PBEsol predicts that Ni2In2SnSb [P-4m2] (using the Au2In2SnSb cell parameters) has a N(E) within ~0.2 eV of E_F of 0.585 states/eV per atom.

AM05 predicts that CaMnNiP2 [I-4m2] has a N(E) within ~0.2 eV of E_F of 0.605 states/eV per atom.

PBE gives CsLaAl2Ge2 [Pmm2] (+2.4% biaxial strain in the (001) plane) a N(E) within ~0.2 eV of E_F of 0.584 states/eV per atom and an average in-plane stress (tensile positive) of 1.834 GPa.

PBE predicts that β-MoB has a N(E) within ~0.2 eV of E_F of 0.439 states/eV per atom and a mean carrier speed at the Fermi energy of 5.854 10⁵ m/s.